Simulation summary

Crystal & System & Method & Remark & Result \\
\hline
tetragonal (P42/nmc) ZrO2 with Sc on 3.12% of the cation sites and F on 1.56% of the anion sites & stress-free, one quasi-random Zr31ScO63F cell & DFT (LDA) & the same calculation in r2SCAN+rVV10 missed its lab check & mean static k value at fixed strain 40.6; lowest principal clamped static permittivity ε^S 20.3; middle principal static relative permittivity at fixed strain 49.6; largest principal static dielectric constant at fixed strain 51.8 \\
SrTiO$_3$ with the perovskite structure & (111)-oriented single-domain P$\bar{1}$ film, misfit strain u$_m$ = -2%, pseudocubic axes ordered a ≤ b ≤ c, 0 K, fixed-strain boundary conditions & DFT (LDA) & the same calculation in r2SCAN+rVV10 missed its lab check; functionals disagree over twofold along one direction; omits the quantum motion that keeps real SrTiO3 non-polar & orientationally averaged static dielectric constant 190; total (electronic + ionic) out-of-plane dielectric constant 223; total (electronic + ionic) dielectric constant along a 194; static permittivity in the b direction 195; static dielectric constant along c 181 \\
O-deficient orthorhombic Pca2_1 HfO$_2$ with uncompensated vacancies on 1.56% of the O sites & epitaxial (001) film, in-plane biaxial strain of -2%, Hf$_{32}$O$_{63}$ supercell & DFT-PBEsol & not checked against measurements & mean static k value at fixed strain 20.9; film k value (static, out-of-plane, fixed strain) 21.4; average high-frequency dielectric constant ε$_∞$ 5.34; low-frequency dielectric constant along [100], the long axis, at constant strain 18.7; ε$_b$ at fixed strain (static) 22.5; static dielectric constant along the polar c axis at fixed strain 21.4 \\
titanium-doped Hf$_{0.5}$Zr$_{0.5}$O$_2$ in the polar Pca2_1 phase, Ti on 9.38% of cation sites & fully relaxed Zr$_{15}$Hf$_{14}$Ti$_3$O$_{64}$ supercell, one special quasi-random structure & r²SCAN+rVV10 & - & mean static k value at fixed strain 27.0; low-frequency dielectric constant along [100], the long axis, at constant strain 21.9; ε$_b$ at fixed strain (static) 29.0; static dielectric constant along the polar c axis at fixed strain 30.2 \\
Hf$_{0.5}$Zr$_{0.5}$O$_2$ (polar orthorhombic, No. 29) doped with Al and Ta on 3.12% and 3.12% of the cation sites respectively & fully relaxed Hf$_{15}$Zr$_{15}$AlTaO$_{64}$ supercell, one special quasi-random structure & DFT-HSE06 & - & mean static k value at fixed strain 23.3; low-frequency dielectric constant along [100], the long axis, at constant strain 19.7; ε$_b$ at fixed strain (static) 25.4; static dielectric constant along the polar c axis at fixed strain 24.9 \\
polar Pca2₁ HfO$_2$ containing In on 6.25% of cation sites together with compensating O-site vacancies on 1.56% of O sites & (001) growth plane, 0% biaxial strain, disorder represented by a single quasi-random Hf$_{30}$In$_2$O$_{63}$ supercell & DFT-PBEsol & not checked against measurements & mean static k value at fixed strain 22.0; film k value (static, out-of-plane, fixed strain) 22.6; average high-frequency dielectric constant ε$_∞$ 5.10; low-frequency dielectric constant along [100], the long axis, at constant strain 19.5; ε$_b$ at fixed strain (static) 23.8; static dielectric constant along the polar c axis at fixed strain 22.6 \\
polar Pca2₁ HfO$_2$ containing Gd on 6.25% of cation sites together with compensating O-site vacancies on 1.56% of O sites & fully relaxed Hf$_{30}$Gd$_2$O$_{63}$ supercell, one special quasi-random structure & DFT-HSE06 & - & mean static k value at fixed strain 21.2; low-frequency dielectric constant along [100], the long axis, at constant strain 18.6; ε$_b$ at fixed strain (static) 22.4; static dielectric constant along the polar c axis at fixed strain 22.5 \\
HfO$_2$ (polar orthorhombic, No. 29) doped with La and Ta on 6.25% and 6.25% of the cation sites respectively & (001) growth plane, 0% biaxial strain, disorder represented by a single quasi-random Hf$_{28}$La$_2$Ta$_2$O$_{64}$ supercell & DFT (LDA) & not checked against measurements & mean static k value at fixed strain 22.9; film k value (static, out-of-plane, fixed strain) 22.8; average high-frequency dielectric constant ε$_∞$ 5.23; low-frequency dielectric constant along [100], the long axis, at constant strain 20.4; ε$_b$ at fixed strain (static) 25.6; static dielectric constant along the polar c axis at fixed strain 22.8 \\
P21/c monoclinic HfO$_2$ with 6.25% Y and 6.25% Sc cation-site substitution and 3.12% compensating O-site vacancies & fully relaxed Hf$_{28}$Y$_2$Sc$_2$O$_{62}$ supercell, one special quasi-random structure & DFT (LDA) & - & mean static k value at fixed strain 17.0; lowest principal clamped static permittivity ε^S 14.6; middle principal static relative permittivity at fixed strain 17.3; largest principal static dielectric constant at fixed strain 19.0 \\
tetragonal (P42/nmc) Hf$_{0.5}$Zr$_{0.5}$O$_2$:Ga with Ga at a cation-site fraction of 6.25% and compensating V_O at an O-site fraction of 1.56% & polar-phase (111) in-plane lattice, ε$_∥$ = +3%, this phase in its lowest-energy epitaxial orientation, single quasirandom Hf$_{15}$Zr$_{15}$Ga$_2$O$_{63}$ supercell & DFT-r2SCAN & the same calculation in r2SCAN+rVV10 missed its lab check; the tetragonal cell is distorted, and is tetragonal only on average & mean static k value at fixed strain 40.8; static relative permittivity perpendicular to the film plane, strain held fixed, 4-fold axis inclined about 55° to the normal 32.5; lowest principal clamped static permittivity ε^S 18.8; middle principal static relative permittivity at fixed strain 36.7; largest principal static dielectric constant at fixed strain 67.0 \\
P21/c-phase HfO$_2$ with 3.12% of the cation sites taken by Sc and 1.56% of the anion sites taken by H & fully relaxed Hf$_{31}$ScO$_{63}$H supercell, one special quasi-random structure & DFT-r2SCAN & - & mean static k value at fixed strain 17.4; lowest principal clamped static permittivity ε^S 14.5; middle principal static relative permittivity at fixed strain 18.1; largest principal static dielectric constant at fixed strain 19.7 \\
tetragonal (P42/nmc) ZrO$_2$:Pb with Pb at a cation-site fraction of 9.38% and compensating V_O at an O-site fraction of 4.69% & fully relaxed Zr$_{29}$Pb$_3$O$_{61}$ supercell, one special quasi-random structure & DFT (LDA) & the same calculation in r2SCAN+rVV10 missed its lab check; the tetragonal cell is distorted, and is tetragonal only on average & mean static k value at fixed strain 38.0; lowest principal clamped static permittivity ε^S 27.7; middle principal static relative permittivity at fixed strain 30.9; largest principal static dielectric constant at fixed strain 55.4 \\
tetragonal (P42/nmc) ZrO$_2$:Bi with Bi at a cation-site fraction of 12.5% and compensating V_O at an O-site fraction of 3.12% & fully relaxed Zr$_{28}$Bi$_4$O$_{62}$ supercell, one special quasi-random structure & DFT-r2SCAN & the same calculation in r2SCAN+rVV10 missed its lab check; the tetragonal cell is distorted, and is tetragonal only on average & mean static k value at fixed strain 46.9; lowest principal clamped static permittivity ε^S 24.3; middle principal static relative permittivity at fixed strain 46.6; largest principal static dielectric constant at fixed strain 69.8 \\
monoclinic (P21/c) HfO2 with Al on 12.5% of the cation sites and compensating vacancies on 3.12% of the O sites, with the dopants filling adjacent cation planes in turn, normal to the polar phase's a axis & supercell of Hf$_{28}$Al$_4$O$_{62}$, σ$_{ij}$ = 0 for all components & DFT-r2SCAN & - & mean static k value at fixed strain 17.2; lowest principal clamped static permittivity ε^S 14.5; middle principal static relative permittivity at fixed strain 18.0; largest principal static dielectric constant at fixed strain 19.2 \\
Si-doped monoclinic HfO$_2$ (P21/c) with 6.25% of cation sites substituted & polar-phase (111) in-plane lattice, ε$_∥$ = 0%, this phase in its lowest-energy epitaxial orientation, single quasirandom Hf$_{30}$Si$_2$O$_{64}$ supercell & DFT-PBEsol & not checked against measurements; the monoclinic phase is strongly distorted & mean static k value at fixed strain 24.8; static relative permittivity perpendicular to the film, strain fixed, long axis ~55° and twofold axis ~55° from the normal, normal in its acute angle 20.8; average high-frequency dielectric constant ε$_∞$ 4.86; lowest principal clamped static permittivity ε^S 16.5; middle principal static relative permittivity at fixed strain 23.6; largest principal static dielectric constant at fixed strain 34.2 \\
tetragonal (P42/nmc) Hf$_{0.5}$Zr$_{0.5}$O$_2$:Zn with Zn at a cation-site fraction of 3.12% and compensating V_O at an O-site fraction of 1.56% & polar-phase (001) in-plane lattice, ε$_∥$ = +2%, this phase in its lowest-energy epitaxial orientation, single quasirandom Zr$_{16}$Hf$_{15}$ZnO$_{63}$ supercell & DFT-PBEsol & the same calculation in r2SCAN+rVV10 missed its lab check; the tetragonal cell is distorted, and is tetragonal only on average; linear only in small fields; functionals disagree widely & mean static k value at fixed strain 34.3; clamped out-of-plane static dielectric constant with the c axis lying in the film plane 32.9; lowest principal clamped static permittivity ε^S 19.3; middle principal static relative permittivity at fixed strain 32.4; largest principal static dielectric constant at fixed strain 51.2 \\
P21/c-phase ZrO$_2$ with 6.25% of the cation sites taken by Y and 3.12% of the anion sites taken by F & fully relaxed Zr$_{30}$Y$_2$O$_{62}$F$_2$ supercell, one special quasi-random structure & DFT-r2SCAN & - & mean static k value at fixed strain 19.7; lowest principal clamped static permittivity ε^S 16.4; middle principal static relative permittivity at fixed strain 20.7; largest principal static dielectric constant at fixed strain 21.9 \\
tetragonal (P42/nmc) ZrO$_2$:Lu with Lu at a cation-site fraction of 6.25% and compensating V_O at an O-site fraction of 1.56% & polar-phase (001) in-plane lattice, ε$_∥$ = -2%, this phase in its lowest-energy epitaxial orientation, single quasirandom Zr$_{30}$Lu$_2$O$_{63}$ supercell & DFT-PBEsol & the same calculation in r2SCAN+rVV10 missed its lab check & mean static k value at fixed strain 37.2; clamped out-of-plane static dielectric constant with the c axis lying in the film plane 47.1; lowest principal clamped static permittivity ε^S 21.9; middle principal static relative permittivity at fixed strain 41.6; largest principal static dielectric constant at fixed strain 48.1 \\
polar orthorhombic (Pca2_1) ZrO$_2$, La on 6.25% of cation sites, Si on 3.12% of cation sites, compensating O vacancies on 1.56% of O sites & fully relaxed Zr$_{29}$La$_2$SiO$_{63}$ supercell, one special quasi-random structure & DFT-HSE06 & the polar phase is strongly distorted & mean static k value at fixed strain 29.4; low-frequency dielectric constant along [100], the long axis, at constant strain 23.4; ε$_b$ at fixed strain (static) 30.8; static dielectric constant along the polar c axis at fixed strain 33.9 \\
Ti-doped tetragonal HfO$_2$ (P42/nmc) with 12.5% of the cation sites substituted & polar-phase (001) in-plane lattice, ε$_∥$ = -2%, this phase in its lowest-energy epitaxial orientation, single quasirandom Hf$_{28}$Ti$_4$O$_{64}$ supercell & DFT (LDA) & the same calculation in r2SCAN+rVV10 missed its lab check; the tetragonal cell is distorted, and is tetragonal only on average & mean static k value at fixed strain 34.0; static ε$_{zz}$ at fixed strain (z along both the film normal and the fourfold axis) 19.8; lowest principal clamped static permittivity ε^S 19.6; middle principal static relative permittivity at fixed strain 32.2; largest principal static dielectric constant at fixed strain 50.1 \\
monoclinic (P21/c) HfO2 with uncompensated vacancies on 3.12% of the O sites & clamped to the polar phase's (111) plane at +2% biaxial strain, in its own lowest orientation, Hf32O62 cell & DFT (LDA) & not checked against measurements & mean static k value at fixed strain 18.9; static permittivity normal to the film at fixed strain, with its long axis at about 55° to the film's normal, its twofold axis at about 55° to the film's normal and the normal within its obtuse angle 19.5; average high-frequency dielectric constant ε$_∞$ 5.72; lowest principal clamped static permittivity ε^S 15.8; middle principal static relative permittivity at fixed strain 20.3; largest principal static dielectric constant at fixed strain 20.6 \\
polar Pca2₁ Hf$_{0.5}$Zr$_{0.5}$O$_2$ containing Sc on 12.5% of cation sites together with compensating O-site vacancies on 3.12% of O sites & (001) growth plane, -2% biaxial strain, disorder represented by a single quasi-random Hf$_{14}$Zr$_{14}$Sc$_4$O$_{62}$ supercell & DFT-PBEsol & not checked against measurements; the polar phase is strongly distorted & mean static k value at fixed strain 28.9; film k value (static, out-of-plane, fixed strain) 39.4; average high-frequency dielectric constant ε$_∞$ 5.25; low-frequency dielectric constant along [100], the long axis, at constant strain 21.6; ε$_b$ at fixed strain (static) 25.7; static dielectric constant along the polar c axis at fixed strain 39.4 \\
tetragonal (P42/nmc) HfO2 with La on 12.5% of the cation sites and Ta on 12.5% of the cation sites & stress-free, one quasi-random Hf24La4Ta4O64 cell & DFT (LDA) & the same calculation in r2SCAN+rVV10 missed its lab check; the tetragonal cell is distorted, and is tetragonal only on average & mean static k value at fixed strain 33.3; lowest principal clamped static permittivity ε^S 24.4; middle principal static relative permittivity at fixed strain 32.8; largest principal static dielectric constant at fixed strain 42.5 \\
ZrO$_2$ (polar orthorhombic, No. 29) doped with Y and Ta on 6.25% and 6.25% of the cation sites respectively & (001) growth plane, +2% biaxial strain, disorder represented by a single quasi-random Zr$_{28}$Y$_2$Ta$_2$O$_{64}$ supercell & DFT-PBEsol & not checked against measurements & mean static k value at fixed strain 29.7; film k value (static, out-of-plane, fixed strain) 30.2; average high-frequency dielectric constant ε$_∞$ 5.49; low-frequency dielectric constant along [100], the long axis, at constant strain 24.2; ε$_b$ at fixed strain (static) 34.7; static dielectric constant along the polar c axis at fixed strain 30.2 \\
P21/c phase of Hf$_{0.5}$Zr$_{0.5}$O$_2$ & polar-phase (001) in-plane lattice, ε$_∥$ = -3%, this phase in its lowest-energy epitaxial orientation, single quasirandom Hf$_{16}$Zr$_{16}$O$_{64}$ supercell & DFT-PBEsol & not checked against measurements & mean static k value at fixed strain 18.2; out-of-plane static dielectric constant (constant strain, long axis parallel to the film normal, twofold axis perpendicular to it) 15.5; average high-frequency dielectric constant ε$_∞$ 5.18; lowest principal clamped static permittivity ε^S 15.3; middle principal static relative permittivity at fixed strain 19.0; largest principal static dielectric constant at fixed strain 20.3 \\
Si-doped tetragonal ZrO$_2$ (P42/nmc) with 12.5% of the cation sites substituted & fully relaxed Zr$_{28}$Si$_4$O$_{64}$ supercell, one special quasi-random structure & r²SCAN+rVV10 & this method missed its lab check; the tetragonal cell is distorted, and is tetragonal only on average & mean static k value at fixed strain 28.0; lowest principal clamped static permittivity ε^S 18.6; middle principal static relative permittivity at fixed strain 31.6; largest principal static dielectric constant at fixed strain 33.9 \\
P21/c monoclinic phase of Hf$_{0.5}$Zr$_{0.5}$O$_2$ with Ba dopants at 3.12% of cation sites and charge-neutralizing O vacancies at 1.56% of sites & polar-phase (001) in-plane lattice, ε$_∥$ = +2%, this phase in its lowest-energy epitaxial orientation, single quasirandom Zr$_{16}$Hf$_{15}$BaO$_{63}$ supercell & DFT (LDA) & not checked against measurements & mean static k value at fixed strain 18.6; static permittivity normal to the film at fixed strain, with its long axis in the film's plane and its twofold axis in the film's plane 20.9; average high-frequency dielectric constant ε$_∞$ 5.10; lowest principal clamped static permittivity ε^S 15.7; middle principal static relative permittivity at fixed strain 19.1; largest principal static dielectric constant at fixed strain 20.9 \\
anatase-phase TiO$_2$ doped with 1 Ti-site and 1 interstitial Be per 8-formula-unit cell & minimum-energy configuration among those examined, no residual stress, sp. gr. P1, anatase parent-cell axes (a ≤ b), monodomain at constant strain and 0 K & r²SCAN+rVV10 with PBEsol's Born charges and ε∞ & this method missed its lab check; the cell is polar, so this may be a frozen ferroelectric's response & orientationally averaged static dielectric constant 42.9; total (electronic + ionic) dielectric constant along a 52.3; static permittivity in the b direction 54.5; static dielectric constant along c 21.9 \\
tetragonal (P42/nmc) ZrO2 with Gd on 6.25% of the cation sites and compensating vacancies on 1.56% of the O sites & clamped to the polar phase's (001) plane at -2% biaxial strain, in its own lowest orientation, one quasi-random Zr30Gd2O63 cell & DFT-r2SCAN & the same calculation in r2SCAN+rVV10 missed its lab check & mean static k value at fixed strain 37.6; clamped out-of-plane static dielectric constant with the c axis lying in the film plane 47.7; lowest principal clamped static permittivity ε^S 21.3; middle principal static relative permittivity at fixed strain 42.2; largest principal static dielectric constant at fixed strain 49.5 \\
tetragonal (P42/nmc) Hf0.5Zr0.5O2 with Ta on 3.12% of the cation sites and N on 1.56% of the anion sites & stress-free, one quasi-random Zr16Hf15TaO63N cell & r²SCAN+rVV10 & this method missed its lab check; functionals disagree widely & mean static k value at fixed strain 66.2; lowest principal clamped static permittivity ε^S 18.2; middle principal static relative permittivity at fixed strain 79.3; largest principal static dielectric constant at fixed strain 101.2 \\
monoclinic (P21/c) HfO2 with Gd on 3.12% of the cation sites and Nb on 3.12% of the cation sites & stress-free, one quasi-random Hf30GdNbO64 cell & r²SCAN+rVV10 & - & mean static k value at fixed strain 17.8; lowest principal clamped static permittivity ε^S 14.5; middle principal static relative permittivity at fixed strain 18.7; largest principal static dielectric constant at fixed strain 20.4 \\
Pca21-phase Hf$_{0.5}$Zr$_{0.5}$O$_2$ with W on 12.5% and vacancies on 6.25% of the cation sites, the vacancies compensating the dopant charge & fully relaxed Zr$_{14}$Hf$_{12}$W$_4$O$_{64}$ supercell, one special quasi-random structure & DFT-r2SCAN & the polar phase is strongly distorted & mean static k value at fixed strain 27.4; low-frequency dielectric constant along [100], the long axis, at constant strain 24.2; ε$_b$ at fixed strain (static) 26.8; static dielectric constant along the polar c axis at fixed strain 31.3 \\